Computed values

GGA-PBEsol run on hexagonal MgScZn [P-62m, hexagonal] finished: calculated Eg = 0.00 eV